BaAg2Zn2 (Fmmm) / MS1 / density of electronic states g(E) within roughly 0.4 eV on either side of the Fermi level: 0.460 states/eV per atom
Ca5In2 (C2/c), In(i)⁰, 28-atom cell / HSE06 / density of electronic states g(E) within roughly 0.4 eV on either side of the Fermi level: 0.334 states/eV per atom
Ca3PdZn8 (C2/m) / PBEsol / density of electronic states g(E) within roughly 0.4 eV on either side of the Fermi level: 0.419 states/eV per atom
Ti2WNb2C5 (R3m), V(Ti)⁰ (site 2 of 2), 40-atom cell / TM / density of electronic states g(E) within roughly 0.4 eV on either side of the Fermi level: 0.308 states/eV per atom